{"compound": "half-Heusler TiPtGe", "system": "+0.8% biaxial strain in the (001) plane", "method": "PBEsol", "energy relative to the unstrained cell [meV/atom]": 1.154, "mean in-plane stress, positive in tension [GPa]": 1.516}
{"compound": "Ga₃AlP₂As₂", "space_group": "Fmm2", "system": "+3.6% shear strain between [010] and [001]", "method": "PBEsol", "energy relative to the unstrained cell [meV/atom]": 5.088, "shear stress [GPa]": 2.114}
{"compound": "Sc₂AlN₃", "space_group": "Immm", "system": "+2.4% uniaxial strain along [010]", "method": "r²SCAN", "energy relative to the unstrained cell [meV/atom]": 5.111, "uniaxial stress, positive in tension [GPa]": 6.488}
{"compound": "MgLa2GeO6", "space_group": "R-3", "system": "+3% uniaxial strain along [11-20]", "method": "PBEsol+D3(BJ)", "energy relative to the unstrained cell [meV/atom]": 6.621, "uniaxial stress, positive in tension [GPa]": 7.332}
{"compound": "Ti₂PtNiGe₂", "space_group": "R3m", "system": "+1% uniaxial strain along [0001]", "method": "SevenNet-l3i5 (machine-learned potential)", "energy relative to the unstrained cell [meV/atom]": 0.734, "uniaxial stress, positive in tension [GPa]": 1.448}
{"compound": "AuS", "space_group": "C2/m", "system": "-2.25% biaxial strain in the (100) plane, other dimensions held", "method": "r2SCAN+D3(BJ)", "energy relative to the unstrained cell [meV/atom]": 8.523, "mean in-plane stress, positive in tension [GPa]": -2.856}
{"compound": "CaAl₂O₄", "space_group": "P2₁/m", "system": "+1.6% biaxial strain in the (001) plane", "method": "r²SCAN", "energy relative to the unstrained cell [meV/atom]": 6.639, "mean in-plane stress, positive in tension [GPa]": 6.284}
{"compound": "InGaSSe", "space_group": "P3m1", "system": "-1.5% biaxial strain in the (0001) plane", "method": "r2SCAN+D3(BJ)", "energy relative to the unstrained cell [meV/atom]": 3.853, "mean in-plane stress, positive in tension [GPa]": -1.641}
{"compound": "WMo₂S₅Te", "space_group": "P3m1", "system": "+1% biaxial strain in the (0001) plane, other dimensions held", "method": "GFN1-xTB (tight binding)", "remark": "doubtful: it relaxed to a cell whose proportions differ from the given one's by over 8%", "energy relative to the unstrained cell [meV/atom]": 2.261, "mean in-plane stress, positive in tension [GPa]": 2.044}
{"compound": "3R-WS₂", "system": "+1.5% shear strain between [1-100] and [11-20]", "method": "PET-OMat-S+D3(BJ) (machine-learned potential)", "energy relative to the unstrained cell [meV/atom]": 1.158, "shear stress [GPa]": 1.402}
{"compound": "Al₂BAs₃", "space_group": "P3m1", "system": "+3% biaxial strain in the (0001) plane", "method": "MACE-MPA-0 (machine-learned potential)", "energy relative to the unstrained cell [meV/atom]": 17.78, "mean in-plane stress, positive in tension [GPa]": 4.520}
{"compound": "perovskite KZnF₃", "system": "+1.5% biaxial strain in the (001) plane", "method": "r²SCAN", "energy relative to the unstrained cell [meV/atom]": 2.538, "mean in-plane stress, positive in tension [GPa]": 2.271}